Computed values

With transition-state theory on optB88-vdW//r2SCAN+rVV10 (no better than guessing on published processes), we obtain for the initial uptake of tris(dimethylamino)silane with no inhibitor on pristine Ru(0001) compared to a-SiO2 with a surface OH density of 4.1 per nm² (precursor at 10 Pa) (remark: r2SCAN+rVV10 missed its lab check on sticking probabilities; first steps on ideal surfaces, not a film's selectivity; one patch of a glass that a learned potential made; the slab has a lower form; this approach missed its lab check on selectivity; uptake on Ru(0001) may be too high) a decadic logarithm of the uptake rate ratio r(Ru(0001))/r(SiO2) at 150 °C of 0.2, a decadic logarithm of the uptake rate ratio r(Ru(0001))/r(SiO2) at 250 °C of 1.2 and a decadic logarithm of the uptake rate ratio r(Ru(0001))/r(SiO2) at 350 °C of 2.2.